DFT (PBEsol) gives PtCo₃GeSi₃ (Pm) an average nearest-neighbor distance at the 10-coordinate Co site of 2.517 Å.
DFT (r2SCAN) gives Co4GeSi3 (P21) an average nearest-neighbor distance at the 10-coordinate Co site of 2.500 Å.
DFT (PBE) gives Pd₂Co₂GeSi₃ (Pm) an average nearest-neighbor distance at the 10-coordinate Co site of 2.550 Å.
DFT (PBEsol) predicts that PdCoGeSi (Pm) has an average nearest-neighbor distance at the 10-coordinate Co site of 2.537 Å.
DFT (PBEsol) predicts that Pt₂Co₂GeSi₃ (Pm) has an average nearest-neighbor distance at the 10-coordinate Co site of 2.510 Å.
DFT (r2SCAN) predicts that Co₄SiGe₃ (Pm) has an average nearest-neighbor distance at the 10-coordinate Co site of 2.543 Å.
DFT (PBE) predicts that CoNi3Si4 (Pm) has an average nearest-neighbor distance at the 10-coordinate Co site of 2.475 Å.
DFT (PBE) gives the titanium platinum cobalt silicide TiPt₂CoSi₄ (Pm) an average nearest-neighbor distance at the 10-coordinate Co site of 2.586 Å.
DFT (PBEsol) gives the platinum cobalt silicide Pt₃CoSi₄ (Pm) an average nearest-neighbor distance at the 10-coordinate Co site of 2.545 Å.
DFT (PBEsol) gives ZrCoGe2Si2 (C2) an average nearest-neighbor distance at the 10-coordinate Co site of 2.731 Å.
DFT (PBEsol) gives PtCo₇Ge₇Si (Cm) an average nearest-neighbor distance at the 10-coordinate Co site of 2.554 Å.
DFT (PBEsol) predicts that Co₃NiGeSi₃ (Pm) has an average nearest-neighbor distance at the 10-coordinate Co site of 2.482 Å.
DFT (PBEsol) gives PdCo₃Ge₂Si₂ (Pm) an average nearest-neighbor distance at the 10-coordinate Co site of 2.533 Å.
DFT (PBEsol) gives CoNi3Ge2Si2 (Pm) an average nearest-neighbor distance at the 10-coordinate Co site of 2.492 Å.